Simulation summary

Task: estimate the PBE result for a sheet of C (-3% uniaxial strain along a shortest lattice vector) (remark: without LO-TO splitting).
Answer: maximum zone-center phonon frequency (no LO-TO splitting) 1656 cm⁻¹

Task: estimate the rVV10 result for ordered W0.5Mo0.5STe (P-6m2, #187) (remark: without LO-TO splitting).
Answer: maximum zone-center phonon frequency (no LO-TO splitting) 382 cm⁻¹